DFT results

S at the Σ13 (510)[001] symmetric tilt grain boundary in bcc Mo, 1 solute atom per 0.76 nm² by PBEsol (remark: the same calculation in r2SCAN missed its lab check) → E_seg,min (from a bulk Mo substitutional site, negative if bound) -2.71 eV